Relaxed structures from a DFT study of the etch step *Zr + *OH + HF(g) → *Zr-F + H2O(g) (HF turning OH into H2O; once the site has reacted with 1 HF) on bare monoclinic ZrO2(001)

They can include metastable forms and reference structures, such as a clean host or a free molecule. Learned potentials proposed many of the starting structures, and made any amorphous part.

A slab (F2O63Zr32), relaxed in r2SCAN+rVV10 with the first 24 atoms held:
97
Lattice="10.2553 0 0 0 10.4642 0 0 0 25" pbc="T T F"
O 4.068 3.734 6
O 9.196 3.734 6
O 4.068 8.966 6
O 9.196 8.966 6
O 1.314 1.067 6.239
O 6.441 1.067 6.239
O 1.314 6.299 6.239
O 6.441 6.299 6.239
Zr 2.827 5.001 6.896
Zr 7.954 5.001 6.896
Zr 2.827 10.233 6.896
Zr 7.954 10.233 6.896
Zr 0.121 2.426 7.085
Zr 5.249 2.426 7.085
Zr 0.121 7.658 7.085
Zr 5.249 7.658 7.085
O 1.55 3.726 7.686
O 6.678 3.726 7.686
O 1.55 8.959 7.686
O 6.678 8.959 7.686
O 3.697 1.302 7.989
O 8.825 1.302 7.989
O 3.697 6.534 7.989
O 8.825 6.534 7.989
O 3.959 3.994 8.582
O 9.084 3.986 8.617
O 3.955 9.214 8.604
O 9.077 9.231 8.619
O 0.93 1.575 8.971
O 6.064 1.576 8.955
O 0.931 6.805 8.983
O 6.056 6.82 8.97
Zr 2.506 2.825 9.48
Zr 7.622 2.832 9.508
Zr 2.491 8.071 9.504
Zr 7.619 8.067 9.507
Zr 4.834 0.216 9.801
Zr 9.921 0.251 9.819
Zr 4.804 5.468 9.803
Zr 9.944 5.452 9.827
O 6.382 4.212 10.316
O 1.215 9.419 10.344
O 1.206 4.127 10.372
O 6.359 9.387 10.367
O 3.291 1.314 10.71
O 8.389 1.318 10.723
O 3.252 6.55 10.738
O 8.398 6.553 10.741
O 3.635 3.893 11.141
O 3.594 9.106 11.226
O 8.77 3.903 11.26
O 8.736 9.125 11.256
O 5.695 1.05 11.593
O 0.535 1.082 11.685
O 0.505 6.25 11.683
O 5.634 6.286 11.657
Zr 7.219 5.018 12.15
Zr 2.066 10.203 12.14
Zr 2.098 4.955 12.155
Zr 7.222 10.256 12.184
Zr 4.446 2.426 12.395
Zr 9.604 2.479 12.546
Zr 4.349 7.598 12.51
Zr 9.513 7.624 12.487
O 6.033 3.602 12.918
O 0.783 8.902 13.012
O 5.813 9.022 13.068
O 0.87 3.721 13.186
O 2.932 1.273 13.319
O 8.14 1.295 13.358
O 2.866 6.422 13.385
O 7.939 6.583 13.376
O 3.369 3.853 13.754
O 3.148 9.131 13.917
O 8.298 4.026 13.977
O 8.256 9.228 13.97
O 5.378 1.502 14.217
O 5.221 6.776 14.332
O 0.104 6.776 14.378
O 0.25 1.628 14.455
Zr 2.04 2.526 14.792
Zr 6.766 2.837 14.857
Zr 1.567 8.085 14.925
Zr 6.696 8.061 14.854
Zr 4.259 0.049 14.965
Zr 9.164 0.289 15.091
Zr 3.913 5.419 15.118
Zr 8.942 5.631 15.145
O 5.567 4.211 15.641
O 0.364 9.437 15.757
O 2.974 1.186 15.93
O 5.62 9.385 15.855
O 7.876 1.503 15.967
O 2.793 6.878 15.96
F 2.45 4.076 16.093
O 7.765 6.871 16.056
F 9.854 4.41 16.354

A slab (F2O63Zr32), relaxed in r2SCAN+rVV10 with the first 24 atoms held:
97
Lattice="10.2553 0 0 0 10.4642 0 0 0 25" pbc="T T F"
O 4.068 3.734 6
O 9.196 3.734 6
O 4.068 8.966 6
O 9.196 8.966 6
O 1.314 1.067 6.239
O 6.441 1.067 6.239
O 1.314 6.299 6.239
O 6.441 6.299 6.239
Zr 2.827 5.001 6.896
Zr 7.954 5.001 6.896
Zr 2.827 10.233 6.896
Zr 7.954 10.233 6.896
Zr 0.121 2.426 7.085
Zr 5.249 2.426 7.085
Zr 0.121 7.658 7.085
Zr 5.249 7.658 7.085
O 1.55 3.726 7.686
O 6.678 3.726 7.686
O 1.55 8.959 7.686
O 6.678 8.959 7.686
O 3.697 1.302 7.989
O 8.825 1.302 7.989
O 3.697 6.534 7.989
O 8.825 6.534 7.989
O 3.963 3.988 8.588
O 9.09 3.994 8.569
O 3.957 9.224 8.608
O 9.08 9.221 8.614
O 0.925 1.575 8.969
O 6.059 1.569 8.961
O 0.929 6.814 8.98
O 6.059 6.805 8.985
Zr 2.517 2.809 9.49
Zr 7.645 2.81 9.469
Zr 2.5 8.062 9.499
Zr 7.619 8.069 9.513
Zr 4.811 0.235 9.817
Zr 9.953 0.22 9.818
Zr 4.811 5.447 9.818
Zr 9.938 5.452 9.806
O 1.241 4.17 10.326
O 6.342 4.127 10.363
O 1.229 9.387 10.361
O 6.354 9.406 10.363
O 3.249 1.267 10.695
O 8.404 1.293 10.709
O 3.246 6.528 10.742
O 8.369 6.53 10.758
O 8.781 3.873 11.099
O 3.659 3.872 11.165
O 3.599 9.085 11.226
O 8.722 9.084 11.24
O 0.556 1.04 11.655
O 5.691 1.09 11.65
O 0.47 6.244 11.691
O 5.61 6.255 11.687
Zr 2.118 4.986 12.117
Zr 7.26 4.976 12.102
Zr 2.099 10.223 12.144
Zr 7.221 10.242 12.152
Zr 9.609 2.495 12.435
Zr 4.563 2.537 12.515
Zr 4.341 7.598 12.514
Zr 9.471 7.591 12.538
O 0.953 3.636 13.015
O 0.677 8.971 13.035
O 5.791 9.02 13.039
O 6.074 3.733 13.14
O 3.024 1.324 13.315
O 8.14 1.313 13.326
O 2.74 6.536 13.389
O 7.828 6.528 13.423
O 8.539 3.974 13.664
O 3.361 3.963 13.779
O 3.094 9.216 13.915
O 8.218 9.182 13.899
O 0.265 1.629 14.368
O 5.413 1.655 14.409
O 0.01 6.743 14.431
O 5.109 6.817 14.407
Zr 1.994 2.595 14.706
Zr 7.21 2.678 14.844
Zr 1.503 8.077 14.872
Zr 6.575 8.162 14.879
Zr 9.321 0.126 14.968
Zr 4.18 0.202 14.991
Zr 8.647 5.62 15.144
Zr 3.672 5.587 15.166
F 1.861 4.3 15.843
O 0.418 9.41 15.827
O 8.038 1.189 15.941
O 2.884 1.323 15.944
O 5.489 9.458 15.861
O 7.745 4.122 16.069
O 2.642 6.981 16.068
O 7.733 7.073 16.05
F 4.842 4.41 16.184
